Relaxed structures from a DFT study of these cases:
- a Ga dangling bond (backed by three N) with added OH near the interface of SiO2 on the polar faces of Al0.25Ga0.75N
- a Ga dangling bond (backed by three N) near the interface of SiO2 on the polar faces of Al0.25Ga0.75N

They can include metastable forms and reference structures, such as a clean host or a free molecule. Learned potentials proposed many of the starting structures, and made any amorphous part.

A periodic cell (Al20Ga59H6N75O74Si33), relaxed in r2SCAN:
267
Lattice="11.4786 0 0 -0.4415 11.4701 0 0.8757 -0.6175 24.9292" pbc="T T T"
N 2.292 8.826 0.441
N 8.489 7.162 0.476
N 4.617 11.048 0.583
N 9.396 4.141 0.681
N 6.234 4.878 0.743
N 3.289 5.702 0.716
N 0.154 6.431 0.701
N 5.416 7.916 0.68
N 1.027 3.378 0.843
N 10.748 9.55 0.838
N 7.778 10.308 0.834
N 1.873 0.4 0.86
N 10.366 1.118 0.926
N 7.217 1.888 0.867
N 4.128 2.68 0.951
Ga 8.024 5.393 1.249
Ga 10.285 7.699 1.226
Ga 4.089 9.284 1.214
Ga 6.786 0.068 1.35
Ga 3.737 0.833 1.31
Ga 11.148 4.684 1.336
Ga 1.915 7.018 1.264
Ga 7.214 8.498 1.302
Al 1.045 10.052 1.278
Ga 9.005 2.377 1.404
Ga 2.78 3.958 1.422
Al 5.014 6.159 1.374
Al 9.477 10.839 1.433
Al 0.587 1.64 1.456
Ga 5.903 3.156 1.503
N 8.025 5.436 3.239
N 1.967 7 3.249
N 10.266 7.708 3.206
N 4.103 9.213 3.216
N 1.095 9.971 3.193
N 6.768 0.073 3.3
N 3.72 0.841 3.284
N 0.621 1.628 3.318
N 8.966 2.389 3.346
N 11.163 4.673 3.282
N 5.001 6.206 3.274
N 7.152 8.47 3.253
N 9.437 10.78 3.306
N 5.901 3.194 3.415
N 2.802 3.983 3.353
Ga 1.944 0.313 3.878
Ga 10.318 1.109 3.927
Ga 1.029 3.419 3.943
Ga 9.381 4.196 3.918
Al 6.31 4.965 3.927
Al 3.258 5.733 3.901
Ga 0.157 6.468 3.865
Ga 8.508 7.209 3.889
Al 5.417 7.973 3.869
Al 2.377 8.749 3.874
Ga 10.777 9.488 3.859
Ga 7.654 10.258 3.916
Ga 4.566 11.007 3.919
Ga 7.201 1.859 3.967
Ga 4.112 2.642 3.95
N 1.933 0.322 5.822
N 6.311 4.964 5.826
N 3.229 5.74 5.798
N 0.178 6.434 5.839
N 8.516 7.231 5.845
N 5.408 8.01 5.785
N 2.402 8.729 5.794
N 10.771 9.499 5.808
N 10.313 1.097 5.862
N 7.18 1.824 5.902
N 4.102 2.64 5.892
N 0.995 3.425 5.872
N 9.425 4.198 5.864
N 7.616 10.291 5.876
N 4.59 10.995 5.887
Al 11.173 4.671 6.43
Al 1.929 6.973 6.398
Ga 10.297 7.728 6.448
Ga 9.425 10.765 6.445
Al 6.758 0.072 6.483
Ga 3.69 0.83 6.484
Ga 0.613 1.604 6.472
Ga 8.971 2.38 6.452
Ga 5.886 3.173 6.493
Ga 2.774 3.959 6.473
Ga 8.068 5.451 6.516
Ga 4.988 6.233 6.525
Ga 7.169 8.487 6.502
Al 4.132 9.24 6.457
Ga 1.057 10.011 6.456
N 11.169 4.624 8.303
N 1.935 6.953 8.276
N 6.758 0.089 8.379
N 3.661 0.878 8.442
N 0.646 1.55 8.416
N 8.967 2.361 8.371
N 5.854 3.212 8.45
N 2.801 3.93 8.414
N 10.278 7.751 8.401
N 4.174 9.216 8.369
N 1.066 10.069 8.422
N 9.433 10.75 8.386
N 8.02 5.434 8.477
N 5.026 6.233 8.528
N 7.137 8.455 8.478
Ga 0.154 6.423 8.864
Ga 10.305 1.086 8.973
Ga 7.197 1.892 9.025
Al 4.1 2.674 8.954
Ga 1.026 3.368 9.026
Ga 9.405 4.146 8.998
Ga 2.374 8.718 8.951
Ga 7.652 10.264 9.004
Ga 4.554 11.028 9.02
Al 1.95 0.337 9.057
Al 6.294 4.94 9.138
Ga 3.214 5.714 9.118
Ga 8.524 7.219 9.108
Ga 10.78 9.525 9.051
Al 5.416 7.994 9.161
N 0.165 6.391 10.739
N 4.066 2.723 10.796
N 10.297 1.091 10.883
N 9.406 4.073 10.909
N 2.373 8.665 10.858
N 7.689 10.268 10.924
N 1.977 0.345 11.01
N 7.248 1.897 10.978
N 0.982 3.276 10.974
N 4.537 11.021 11.003
N 6.29 4.924 11.095
N 3.117 5.764 11.117
N 8.589 7.219 11.105
N 10.817 9.547 11.092
N 5.365 8.068 11.157
Ga 11.177 4.632 11.448
Ga 6.785 0.097 11.523
Ga 3.783 0.978 11.491
Al 1.739 7.017 11.522
Ga 10.461 7.683 11.519
Ga 9.423 10.809 11.532
Al 0.554 1.511 11.559
Al 9.012 2.345 11.554
Ga 5.808 3.067 11.584
Al 3.952 9.331 11.642
Ga 1.2 9.987 11.636
Ga 2.722 3.895 11.675
Ga 8.136 5.364 11.656
Ga 7.233 8.525 11.711
Ga 4.935 6.21 11.809
O 0.66 7.815 12.848
O 5.096 1.972 13.042
O 2.784 9.81 13.11
O 11.729 0.961 13.19
H 2.731 3.701 13.191
O 11.297 5.183 13.183
O 6.952 -0.109 13.292
O 9.322 2.141 13.251
O 8.611 5.141 13.383
O 7.607 8.9 13.473
O 5.026 6.038 13.639
H 0.525 7.408 13.715
O 9.11 11.044 13.748
Si 10.312 1.092 13.96
Si 10.019 5.21 14.148
Si 7.536 10.4 14.051
Si 5.234 2.268 14.647
O 3.279 7.695 14.589
Si 3.059 9.289 14.669
O 6.404 3.415 14.77
Si 4.159 6.369 14.954
O 10.038 6.614 15.027
O 4.465 9.994 14.962
O 3.767 2.72 15.163
O 10.203 4.054 15.245
O 3.011 5.24 15.229
O 10.637 1.487 15.494
O 5.64 1.008 15.563
O 6.975 10.485 15.577
O 1.186 3.244 15.679
Si 2.721 3.757 15.82
O 1.926 9.554 15.801
O 7.765 5.621 15.863
Si 5.425 10.914 15.876
Si 11.101 2.972 16.012
Si 7.143 4.098 16.049
Si 8.955 6.716 16.227
O 5.05 6.614 16.327
O 8.676 8.314 16.489
O 10.965 9.68 16.642
O 8.17 3.043 16.721
O 5.951 4.303 17.134
Si 1.016 9.411 17.155
Si 9.512 9.427 17.344
O 3.004 3.812 17.389
O 4.947 10.581 17.374
O 10.659 3.081 17.577
O 8.66 10.783 17.632
Si 5.614 5.801 17.651
O 9.504 6.212 17.671
O 1.107 7.946 17.896
Si 9.097 2.998 18.063
O 1.495 10.547 18.229
O 6.957 6.33 18.447
Si 3.169 4.634 18.748
O 4.424 5.667 18.726
O 9.905 8.93 18.839
Si 5.42 -0.443 18.926
O 8.901 1.628 18.873
Si 8.471 5.826 18.87
Si 8.516 0.071 18.967
O 8.614 4.215 19.032
O 1.863 5.562 18.975
O 4.529 0.905 19.121
O 6.946 -0.05 19.194
Si 1.412 7.087 19.27
Si 1.735 -0.351 19.751
O 3.443 3.455 19.807
O 4.498 9.736 19.803
O 2.131 1.205 19.938
O 2.627 7.848 20.009
Si 3.618 1.873 20.073
O 8.939 6.542 20.233
Si 9.997 9.857 20.18
O 11.242 10.875 20.166
O 11.603 6.904 20.259
O 8.713 10.817 20.271
Si 3.306 9.129 20.725
O 2.201 10.309 20.814
Si 10.211 7.141 21.042
O 10.083 8.734 21.318
O 4.351 1.899 21.507
O 5.79 -0.266 22.08
O 3.657 8.664 22.248
O 10.099 6.451 22.536
Si 5.252 1.149 22.595
O 5.349 4.167 23.231
O 1.561 7.3 23.228
O 6.156 8.625 23.154
O 11.476 4.272 23.279
O 2.754 4.688 23.336
O 6.453 1.92 23.374
O 10.201 1.906 23.372
O 8.78 4.094 23.375
O 7.399 6.243 23.385
O 1.548 0.869 23.489
O 4.681 6.593 23.531
Si 2.7 8.372 23.547
Ga 6.017 10.362 23.524
O 8.204 -0.574 23.558
O 8.744 8.319 23.552
O 10.339 10.34 23.611
O 4.13 0.641 23.73
Ga 7.02 3.703 23.728
Ga 1.193 5.562 23.677
Si 8.958 6.731 23.661
O 1.998 9.852 23.663
Si 10.208 3.45 23.792
Si 4.204 5.06 23.843
Si 6.15 7.222 23.832
Ga 11.281 0.583 23.876
Si 2.715 -0.067 24.029
Si 8.866 9.845 23.991
H 1.931 2.748 24.747
H 11.568 9.028 24.746
H 8.051 1.244 24.771
H 5.1 2.105 24.867

A periodic cell (Al20Ga59H6N75O74Si33, charge +1, net moment 1 μB), relaxed in r2SCAN:
267
Lattice="11.4786 0 0 -0.4415 11.4701 0 0.8757 -0.6175 24.9292" pbc="T T T"
N 2.297 8.826 0.443
N 8.494 7.165 0.48
N 4.622 11.051 0.591
N 9.402 4.144 0.688
N 6.241 4.884 0.748
N 3.295 5.702 0.723
N 0.159 6.432 0.707
N 5.42 7.919 0.684
N 10.752 9.552 0.845
N 7.782 10.311 0.84
N 1.88 0.402 0.864
N 10.372 1.119 0.932
N 7.222 1.891 0.872
N 1.032 3.38 0.852
N 4.131 2.68 0.952
Ga 10.29 7.7 1.23
Ga 4.092 9.285 1.218
Ga 3.742 0.834 1.319
Ga 11.154 4.686 1.342
Ga 8.033 5.398 1.256
Ga 1.918 7.02 1.268
Ga 7.219 8.501 1.305
Al 1.05 10.053 1.282
Ga 6.793 0.07 1.357
Ga 9.013 2.379 1.409
Ga 2.784 3.959 1.429
Al 5.019 6.164 1.381
Al 9.482 10.841 1.439
Al 0.592 1.641 1.46
Ga 5.908 3.159 1.504
N 8.031 5.439 3.247
N 10.273 7.711 3.212
N 4.108 9.216 3.222
N 1.101 9.974 3.199
N 6.773 0.076 3.307
N 3.725 0.845 3.292
N 0.626 1.631 3.325
N 11.169 4.676 3.291
N 5.007 6.209 3.281
N 1.973 7.003 3.256
N 7.158 8.473 3.258
N 9.442 10.783 3.314
N 8.972 2.392 3.354
N 5.906 3.197 3.418
N 2.808 3.985 3.361
Ga 1.949 0.315 3.882
Ga 10.324 1.111 3.931
Ga 1.035 3.421 3.947
Ga 9.387 4.199 3.923
Al 6.316 4.968 3.93
Al 3.263 5.737 3.905
Ga 0.163 6.472 3.869
Ga 8.514 7.213 3.893
Al 5.423 7.977 3.873
Al 2.383 8.752 3.879
Ga 10.783 9.491 3.863
Ga 7.66 10.26 3.92
Ga 4.572 11.009 3.924
Ga 7.207 1.862 3.97
Ga 4.119 2.644 3.954
N 1.938 0.326 5.832
N 6.317 4.967 5.833
N 3.234 5.744 5.806
N 0.183 6.439 5.848
N 5.413 8.014 5.792
N 2.406 8.733 5.802
N 10.777 9.502 5.815
N 10.319 1.1 5.87
N 7.186 1.827 5.908
N 4.108 2.644 5.9
N 1.001 3.428 5.882
N 9.432 4.202 5.874
N 8.522 7.236 5.852
N 7.622 10.295 5.882
N 4.595 10.999 5.894
Al 11.18 4.677 6.432
Al 1.934 6.978 6.402
Ga 9.431 10.767 6.449
Al 6.763 0.074 6.486
Ga 3.697 0.832 6.487
Ga 0.618 1.606 6.474
Ga 8.977 2.382 6.454
Ga 5.894 3.176 6.494
Ga 2.782 3.962 6.471
Ga 8.074 5.457 6.519
Ga 4.995 6.238 6.524
Ga 10.303 7.733 6.454
Ga 7.174 8.492 6.505
Al 4.137 9.244 6.462
Ga 1.062 10.014 6.462
N 11.176 4.63 8.314
N 1.938 6.958 8.287
N 6.763 0.092 8.384
N 3.667 0.883 8.45
N 0.651 1.553 8.427
N 8.972 2.364 8.377
N 2.805 3.935 8.424
N 10.284 7.757 8.412
N 4.177 9.22 8.377
N 1.071 10.074 8.431
N 9.439 10.752 8.393
N 5.859 3.216 8.456
N 8.026 5.439 8.484
N 5.031 6.237 8.534
N 7.143 8.459 8.485
Al 4.109 2.674 8.948
Ga 0.158 6.431 8.874
Ga 10.307 1.087 8.979
Ga 7.204 1.893 9.026
Ga 1.03 3.369 9.015
Ga 9.407 4.148 8.999
Ga 2.378 8.725 8.961
Ga 7.658 10.267 9.01
Ga 4.559 11.031 9.025
Al 1.958 0.34 9.068
Al 6.3 4.945 9.138
Ga 3.223 5.723 9.107
Ga 8.53 7.226 9.115
Ga 10.787 9.531 9.064
Al 5.421 8 9.165
N 4.06 2.736 10.802
N 0.165 6.396 10.752
N 10.298 1.094 10.889
N 9.409 4.074 10.911
N 2.374 8.667 10.868
N 7.693 10.273 10.931
N 1.984 0.354 11.021
N 7.249 1.903 10.98
N 0.972 3.277 10.986
N 4.539 11.027 11.008
N 6.294 4.929 11.097
N 3.119 5.771 11.127
N 8.592 7.227 11.115
N 10.823 9.556 11.106
N 5.367 8.074 11.163
Ga 6.787 0.1 11.527
Ga 3.79 0.982 11.515
Ga 11.17 4.644 11.46
Al 1.736 7.029 11.541
Ga 10.462 7.695 11.536
Al 0.55 1.5 11.571
Al 9.013 2.346 11.563
Ga 5.819 3.075 11.584
Ga 2.726 3.912 11.614
Al 3.952 9.339 11.648
Ga 9.423 10.812 11.552
Ga 8.138 5.375 11.659
Ga 7.233 8.534 11.721
Ga 1.206 9.996 11.659
Ga 4.949 6.224 11.815
O 0.65 7.813 12.863
O 5.079 1.963 13.025
O 2.761 9.83 13.109
O 11.727 0.955 13.2
H 2.645 3.721 13.164
O 11.299 5.168 13.197
O 6.951 -0.088 13.296
O 9.328 2.145 13.256
O 8.615 5.125 13.379
O 7.588 8.911 13.483
O 5.015 6.019 13.638
H 0.517 7.419 13.736
O 9.102 11.047 13.751
Si 10.309 1.091 13.972
Si 7.523 10.412 14.061
Si 10.015 5.203 14.161
O 3.271 7.696 14.549
Si 5.21 2.267 14.634
Si 3.043 9.289 14.665
O 6.387 3.404 14.76
Si 4.138 6.368 14.945
O 4.456 9.986 14.945
O 10.024 6.613 15.023
O 3.728 2.742 15.098
O 2.973 5.245 15.194
O 10.191 4.05 15.257
O 10.631 1.484 15.504
O 5.582 1.007 15.56
O 6.952 10.506 15.583
O 1.169 3.247 15.694
Si 2.7 3.767 15.811
O 7.75 5.615 15.846
O 1.916 9.542 15.8
Si 5.395 10.914 15.874
Si 11.084 2.968 16.03
Si 7.127 4.094 16.042
Si 8.937 6.713 16.224
O 5.014 6.607 16.324
O 8.657 8.31 16.481
O 10.952 9.668 16.633
O 8.153 3.039 16.716
O 5.934 4.304 17.121
Si 1 9.402 17.153
Si 9.498 9.421 17.338
O 3.031 3.822 17.367
O 4.906 10.57 17.365
O 10.637 3.077 17.589
Si 5.598 5.799 17.647
O 8.651 10.78 17.624
O 9.486 6.203 17.664
O 1.096 7.938 17.893
Si 9.072 2.993 18.066
O 1.476 10.539 18.226
O 6.943 6.332 18.433
Si 3.162 4.633 18.741
O 4.418 5.662 18.734
O 9.888 8.921 18.834
Si 5.396 -0.448 18.916
O 8.874 1.621 18.872
Si 8.453 5.823 18.867
Si 8.496 0.062 18.958
O 8.585 4.211 19.03
O 1.85 5.554 18.956
O 4.51 0.903 19.111
O 6.924 -0.06 19.171
Si 1.399 7.077 19.264
Si 1.71 -0.362 19.748
O 3.416 3.446 19.794
O 4.478 9.743 19.812
O 2.109 1.194 19.934
O 2.618 7.833 20.008
Si 3.592 1.865 20.059
O 8.926 6.535 20.231
Si 9.973 9.85 20.174
O 11.215 10.872 20.159
O 11.593 6.896 20.255
O 8.686 10.805 20.264
Si 3.284 9.12 20.721
O 2.172 10.293 20.812
Si 10.2 7.136 21.036
O 10.066 8.728 21.314
O 4.326 1.887 21.497
O 5.835 -0.241 22.082
O 3.649 8.671 22.248
O 10.096 6.452 22.536
Si 5.235 1.158 22.584
O 5.353 4.16 23.234
O 1.564 7.295 23.231
O 6.143 8.628 23.159
O 11.485 4.268 23.283
O 2.757 4.678 23.346
O 6.432 1.947 23.356
O 10.198 1.904 23.386
O 8.793 4.101 23.375
O 7.4 6.239 23.392
O 1.553 0.875 23.499
O 4.691 6.581 23.526
Si 2.696 8.373 23.549
Ga 6.02 10.362 23.542
O 8.204 -0.57 23.567
O 8.732 8.32 23.558
O 10.341 10.339 23.615
O 4.138 0.617 23.718
Ga 7.037 3.742 23.733
Ga 1.197 5.559 23.679
Si 8.962 6.733 23.663
O 1.988 9.85 23.672
Si 10.217 3.449 23.798
Si 6.153 7.225 23.836
Ga 11.285 0.582 23.878
Si 4.203 5.056 23.854
Si 2.714 -0.071 24.033
Si 8.868 9.846 23.995
H 8.07 1.244 24.776
H 1.935 2.751 24.755
H 11.572 9.03 24.753
H 5.097 2.106 24.868

A periodic cell (Al20Ga59H6N75O74Si33, charge +2), relaxed in r2SCAN:
267
Lattice="11.4786 0 0 -0.4415 11.4701 0 0.8757 -0.6175 24.9292" pbc="T T T"
N 2.296 8.827 0.443
N 8.492 7.165 0.479
N 4.62 11.052 0.591
N 9.399 4.146 0.69
N 6.239 4.886 0.748
N 3.293 5.704 0.723
N 0.157 6.434 0.705
N 5.418 7.92 0.682
N 10.75 9.552 0.847
N 7.779 10.31 0.842
N 1.879 0.404 0.866
N 10.369 1.12 0.934
N 7.219 1.893 0.872
N 4.128 2.682 0.95
N 1.03 3.383 0.853
Ga 10.287 7.701 1.224
Ga 4.091 9.286 1.214
Ga 3.74 0.834 1.313
Ga 11.152 4.689 1.337
Ga 8.03 5.401 1.251
Ga 1.916 7.022 1.263
Ga 7.217 8.5 1.3
Al 1.048 10.054 1.276
Ga 6.791 0.07 1.351
Ga 9.01 2.38 1.402
Ga 2.782 3.962 1.426
Al 5.017 6.167 1.379
Al 9.48 10.841 1.435
Al 0.591 1.644 1.455
Ga 5.905 3.161 1.499
N 8.03 5.441 3.247
N 10.271 7.712 3.212
N 4.107 9.217 3.222
N 1.098 9.976 3.199
N 6.772 0.076 3.307
N 3.724 0.846 3.291
N 0.624 1.633 3.326
N 11.168 4.679 3.291
N 5.006 6.21 3.281
N 1.971 7.004 3.256
N 7.157 8.473 3.258
N 9.441 10.784 3.315
N 8.971 2.393 3.354
N 5.905 3.198 3.416
N 2.807 3.986 3.361
Ga 1.948 0.315 3.878
Ga 10.323 1.113 3.928
Ga 1.035 3.424 3.945
Ga 9.386 4.201 3.917
Al 6.314 4.969 3.927
Al 3.263 5.739 3.903
Ga 0.164 6.476 3.866
Ga 8.513 7.215 3.891
Al 5.421 7.978 3.871
Al 2.382 8.754 3.876
Ga 10.784 9.492 3.861
Ga 7.659 10.259 3.916
Ga 4.569 11.008 3.92
Ga 7.204 1.861 3.965
Ga 4.118 2.644 3.951
N 1.935 0.328 5.831
N 6.315 4.968 5.832
N 3.232 5.746 5.806
N 0.181 6.444 5.848
N 5.412 8.015 5.793
N 2.404 8.737 5.803
N 10.775 9.506 5.816
N 10.317 1.101 5.871
N 7.185 1.828 5.907
N 4.107 2.645 5.898
N 1 3.43 5.883
N 9.43 4.203 5.872
N 8.521 7.237 5.853
N 7.621 10.294 5.881
N 4.592 11 5.892
Al 11.178 4.683 6.431
Al 1.933 6.982 6.402
Ga 9.427 10.769 6.449
Al 6.759 0.074 6.485
Ga 3.695 0.834 6.487
Ga 0.617 1.609 6.476
Ga 8.971 2.387 6.452
Ga 5.891 3.178 6.492
Ga 2.782 3.965 6.472
Ga 8.069 5.46 6.516
Ga 4.992 6.239 6.525
Ga 10.3 7.737 6.454
Ga 7.17 8.493 6.505
Al 4.134 9.246 6.463
Ga 1.061 10.017 6.465
N 11.177 4.632 8.315
N 1.94 6.96 8.287
N 6.765 0.089 8.385
N 3.669 0.883 8.447
N 0.652 1.554 8.427
N 8.974 2.363 8.378
N 2.806 3.937 8.422
N 10.285 7.761 8.413
N 4.178 9.219 8.378
N 1.072 10.075 8.433
N 9.439 10.752 8.393
N 5.861 3.213 8.453
N 8.028 5.44 8.482
N 5.031 6.236 8.534
N 7.144 8.456 8.486
Ga 0.165 6.433 8.877
Ga 10.313 1.086 8.984
Ga 7.202 1.89 9.028
Al 4.109 2.672 8.955
Ga 1.035 3.369 9.024
Ga 9.411 4.15 8.998
Ga 2.38 8.725 8.967
Ga 7.661 10.266 9.014
Ga 4.557 11.03 9.03
Al 1.963 0.34 9.075
Al 6.299 4.941 9.139
Ga 3.224 5.721 9.118
Ga 8.535 7.226 9.118
Ga 10.792 9.534 9.076
Al 5.419 7.997 9.17
N 4.059 2.737 10.803
N 0.166 6.398 10.752
N 10.299 1.093 10.89
N 9.413 4.072 10.911
N 2.374 8.667 10.872
N 7.698 10.27 10.933
N 1.989 0.356 11.024
N 7.248 1.901 10.98
N 0.976 3.277 10.98
N 4.538 11.027 11.009
N 6.295 4.926 11.097
N 3.116 5.77 11.126
N 8.597 7.225 11.116
N 10.825 9.56 11.109
N 5.366 8.072 11.165
Ga 6.782 0.1 11.53
Ga 3.794 0.989 11.534
Ga 11.177 4.643 11.461
Al 0.555 1.504 11.576
Al 9.008 2.344 11.571
Ga 5.812 3.075 11.593
Ga 2.725 3.91 11.65
Al 1.737 7.03 11.552
Ga 10.466 7.699 11.551
Ga 9.424 10.814 11.577
Ga 8.129 5.381 11.662
Ga 7.226 8.535 11.727
Al 3.949 9.341 11.657
Ga 1.21 10.001 11.678
Ga 4.941 6.224 11.822
O 0.636 7.818 12.864
O 5.078 1.95 13.025
O 2.753 9.836 13.109
O 11.729 0.94 13.197
H 2.672 3.72 13.183
O 11.303 5.17 13.192
O 6.959 -0.099 13.293
O 9.337 2.139 13.258
O 8.626 5.097 13.37
O 7.596 8.903 13.482
O 5.021 6.013 13.638
H 0.509 7.441 13.747
O 9.106 11.04 13.744
Si 10.317 1.085 13.98
Si 7.526 10.402 14.069
Si 10.027 5.196 14.166
O 3.275 7.693 14.522
Si 5.213 2.261 14.64
O 6.394 3.396 14.749
Si 3.044 9.286 14.666
Si 4.139 6.368 14.945
O 4.459 9.984 14.935
O 10.022 6.611 15.011
O 3.737 2.737 15.107
O 2.979 5.245 15.199
O 10.202 4.041 15.253
O 10.638 1.477 15.508
O 5.594 0.999 15.557
O 6.951 10.496 15.584
O 1.175 3.241 15.691
Si 2.706 3.765 15.815
O 7.755 5.614 15.822
O 1.92 9.53 15.801
Si 5.393 10.906 15.877
Si 11.094 2.963 16.037
Si 7.129 4.093 16.033
Si 8.936 6.713 16.218
O 5.016 6.619 16.319
O 8.662 8.311 16.472
O 10.957 9.662 16.63
O 8.156 3.044 16.71
O 5.93 4.311 17.102
Si 1.003 9.397 17.157
Si 9.503 9.418 17.336
O 3.028 3.821 17.372
O 4.895 10.563 17.363
O 10.639 3.076 17.591
Si 5.598 5.804 17.64
O 8.657 10.778 17.617
O 9.485 6.198 17.654
O 1.099 7.934 17.895
Si 9.071 2.993 18.064
O 1.479 10.535 18.226
O 6.947 6.332 18.42
Si 3.164 4.634 18.744
O 4.42 5.665 18.727
O 9.89 8.918 18.831
Si 5.395 -0.448 18.914
O 8.872 1.62 18.866
Si 8.455 5.822 18.861
Si 8.498 0.061 18.95
O 8.584 4.211 19.028
O 1.854 5.554 18.964
O 4.513 0.904 19.111
O 6.925 -0.065 19.157
Si 1.402 7.077 19.269
Si 1.709 -0.361 19.746
O 3.425 3.448 19.796
O 4.481 9.747 19.817
O 2.107 1.196 19.926
O 2.618 7.835 20.015
Si 3.589 1.866 20.053
O 8.927 6.534 20.226
Si 9.972 9.849 20.171
O 11.215 10.87 20.159
O 11.594 6.898 20.258
O 8.685 10.804 20.258
Si 3.282 9.125 20.722
O 2.173 10.3 20.815
Si 10.199 7.137 21.032
O 10.059 8.729 21.314
O 4.312 1.883 21.499
O 5.849 -0.231 22.078
O 3.648 8.682 22.254
O 10.097 6.452 22.534
Si 5.229 1.161 22.579
O 5.35 4.158 23.234
O 1.563 7.296 23.232
O 6.141 8.629 23.158
O 11.487 4.262 23.287
O 2.753 4.675 23.349
O 10.188 1.901 23.396
O 6.421 1.956 23.357
O 8.794 4.106 23.377
O 7.399 6.235 23.392
O 1.553 0.881 23.506
O 4.692 6.578 23.523
Si 2.691 8.376 23.546
Ga 6.018 10.362 23.539
O 8.202 -0.567 23.574
O 8.726 8.318 23.561
O 10.341 10.338 23.624
O 4.141 0.603 23.717
Ga 7.039 3.754 23.728
Ga 1.193 5.56 23.671
Si 8.961 6.732 23.659
O 1.975 9.849 23.681
Si 10.215 3.449 23.798
Si 6.152 7.224 23.832
Ga 11.284 0.582 23.871
Si 4.199 5.057 23.853
Si 2.711 -0.072 24.033
Si 8.865 9.845 23.995
H 8.07 1.245 24.775
H 1.932 2.755 24.756
H 11.569 9.031 24.755
H 5.094 2.109 24.866
